Calculated properties

When Sc5Ru4Au (No. 123) is calculated with HSE06, the electronic density of states near the Fermi level (within about 0.2 eV) is 0.397 states/eV per atom.
When the (110) surface of Ti2WAl (Fm-3m) (8.9 Å film) is calculated with HSE06, the electronic density of states near the Fermi level (within about 0.2 eV) is 0.674 states/eV per atom.
We ran LDA on a (10-10)-oriented film of K2AlF6 (film thickness ~10 Å, plane indexed on the ordered lattice, Cs replacing the outermost K atoms) and found that its electronic density of states near the Fermi level (within about 0.2 eV) is 1.414 states/eV per atom.
When the (11-20) surface plane of tungsten semicarbide (W2C) (No. 162) (10.4 Å thick) is calculated with HSEsol, the electronic density of states near the Fermi level (within about 0.2 eV) is 0.416 states/eV per atom.
We ran HSE12s+SOC on the InSn3Bi (001) surface (No. 11) (8.7 Å thick) and found that its electronic density of states near the Fermi level (within about 0.2 eV) is 0.533 states/eV per atom.
We ran r2SCAN on the (0001) surface of SnSb3 (R-3m) (11.0 Å film) (remark: doubtful) and found that its electronic density of states near the Fermi level (within about 0.2 eV) is 0.337 states/eV per atom.
We ran WC on the LuLaO2 (11-20) surface (No. 166) (8.4 Å thick) and found that its electronic density of states near the Fermi level (within about 0.2 eV) is 0.516 states/eV per atom.
We ran PBEsol on the FeRhNi2 (100) surface (No. 139) (5.3 Å thick) and found that its electronic density of states near the Fermi level (within about 0.2 eV) is 1.296 states/eV per atom, its electron spin polarization in an energy window around EF is -29.99 % and its highest spin magnetic moment among all atomic sites is 3.135 μ_B.
When the V5W4Cr (110) surface (No. 123) (8.5 Å thick) is calculated with r2SCAN+rVV10, the electronic density of states near the Fermi level (within about 0.2 eV) is 0.882 states/eV per atom.
When the (100) surface of SrAg4 (I4/mmm) (6.4 Å film) is calculated with LDA (remark: doubtful), the electronic density of states near the Fermi level (within about 0.2 eV) is 0.379 states/eV per atom.
We ran HSE06 on a (110)-oriented film of MgTiCuIn (~11 Å thick, outermost In replaced by Al) and found that its electronic density of states near the Fermi level (within about 0.2 eV) is 0.343 states/eV per atom, its electron spin polarization in an energy window around EF is 6.97 % and its highest spin magnetic moment among all atomic sites is 1.147 μ_B.
When the Ru3B (110) surface (No. 63) (5.3 Å thick) is calculated with r2SCAN+D3(BJ)-ATM+SOC, the electronic density of states near the Fermi level (within about 0.2 eV) is 1.027 states/eV per atom.